| crystal | system | method | remark | absorption cross-section at the only O K-edge peak [Mb] |
|---|---|---|---|---|
| a-InGaZnO4 obtained at a quenching rate of 270 K ps⁻¹ | O atom (neighbours Ga at 1.82 Å (which has 5 O), Ga at 1.85 Å (4 O), In at 2.30 Å (6 O), In at 2.62 Å (6 O)), defect-free, quenched sample 2, 1 eV broadening, energy scale calibrated to ZnO's measured peak | LAK with a full core hole on r2SCAN geometries | not checked against measurements; a learned potential made the glass | 1.00 |